First-principles data

* In₃Ru on a-HfO₂: r2SCAN (remark: a learned potential made the glass) Φ_m,vac (separated metal slab) 4.030 eV, unrelaxed work of adhesion 0.585 J/m^2
* a-Y₂O₃/GaSb interface: r2SCAN (remark: a learned potential made the glass; this method failed its lab check) dielectric film density 4.997 g cm⁻³, high-frequency dielectric constant of the insulator 3.810
* sinoite-type Si₂N₂O(010)/Pd(111) interface: r2SCAN+rVV10 separation between the metal and substrate slabs 1.76 Å
* YZn(100)/TiSi₂(010) [Cmcm] junction: r2SCAN+rVV10 interfacial work of separation 3.95 J/m^2, shortest interfacial contact distance 2.94 Å, ΔΦ (YZn relative to TiSi₂) -2.12 eV
* ZrO₂(111) (baddeleyite type)/Sn(100) interface: r2SCAN+rVV10 (remark: this method failed a lab check: a work of adhesion's change between two substrates) interfacial work of separation 0.47 J/m^2, work of adhesion (limited to the metal's work of cohesion) 0.47 J/m^2, contact angle 102 °
* Bi₂O₂Se(101)/SnF₄(001) junction: r2SCAN+rVV10 interfacial work of separation 0.30 J/m^2, shortest interfacial contact distance 2.86 Å, interface dipole -2.51 eV
* crystalline MoAlN2 on amorphous Al2O3 with 2 O/nm² between them: r2SCAN (remark: a learned potential made the glass; this method failed its lab check) WF_eff 4.224 eV
* Nb₃Au(100)/Cu₃Al(001) junction: r2SCAN+rVV10 interfacial work of separation 3.50 J/m^2, shortest interfacial contact distance 2.56 Å, ΔΦ (Nb₃Au relative to Cu₃Al) -0.28 eV
* PdCu₃(100)/BaHfN₂(001) junction: r2SCAN+rVV10 (remark: this method failed a lab check: work of separation) interfacial work of separation 1.20 J/m^2
* I4/mcm CuAl2(101) on P21/c La2SiO5(10-1): r2SCAN+rVV10 shortest interfacial contact distance 1.83 Å, interface dipole 2.16 eV
* SnSe(100) [Pnma]/zinc-blende BN(110) junction: r2SCAN+rVV10 interfacial work of separation 0.37 J/m^2, shortest interfacial contact distance 3.10 Å, interface dipole -0.13 eV
* SnSb₂Te₄/InSe vdW heterojunction: r2SCAN+rVV10 with HSE06 band edges (remark: this method failed a lab check: barrier for holes) barrier height for holes going from InSe to SnSb₂Te₄ -1.427 eV
* film of Hf₂Pd on ZnO(101̄0): r2SCAN interface energy -2.25 J/m^2
* wurtzite-type AlN(112̄0)/Ag(111) interface: r2SCAN+rVV10 (remark: this method failed its lab check) interfacial work of separation 1.18 J/m^2, work of adhesion (limited to the metal's work of cohesion) 1.18 J/m^2, contact angle 93 °
* monoclinic MoO₂(010)/Ru(0001) junction: r2SCAN+rVV10 interfacial work of separation 2.53 J/m^2, shortest interfacial contact distance 1.99 Å, ΔΦ (MoO₂ relative to Ru) 1.07 eV
* Ag₂O₃(010) deposited on t-HfO₂(001): r2SCAN+rVV10 with HSE06 band edges barrier height for holes going from Ag₂O₃ to HfO₂ 0.88 eV, barrier height for electrons going from HfO₂ to Ag₂O₃ -3.72 eV